Simulation summary

When N substituting for O (next to 1 Cu) in Sr2CuO4 [I4/mmm] (1 in 20) is calculated with PW91 (remark: doubtful: it includes the strain energy of another functional's geometry), the substitution energy is 4.52 eV.
When Cd$_{2}$SeTe$_{2}$Zn [Imm2] is calculated with PBE0@PBE, the calculated band-gap energy is 2.18 eV.
We ran PBEsol on Cd$_{4}$O$_{3}$S [P-43m] and found that its calculated band-gap energy is 0.00 eV.
When C$_{6}$Ta$_{5}$V [C2/m] is calculated with PET-MAD-S 1.6 (machine-learned potential), the Hill shear modulus is 146.7 GPa, the Hill-averaged Young's modulus is 368.8 GPa, the Poisson's ratio (Voigt–Reuss–Hill average) is 0.257, the longitudinal wave speed c$_{L}$ in a polycrystal is 5.829 km s⁻¹, the transverse acoustic velocity v$_{T}$ in polycrystalline form is 3.335 km s⁻¹ and the θ$_{D}$ from the mean sound velocity is 499.4 K.